{"compound": "MnCuFrF₆", "space_group": "P1̄", "method": "r²SCAN+U", "effective mass of holes in a direction inclined at 9° to [101̄] [m₀]": 11, "hole effective mass m_h* at 16° from the b* axis [m₀]": 40, "effective mass of holes in a direction inclined at 19° to [101] [m₀]": 48}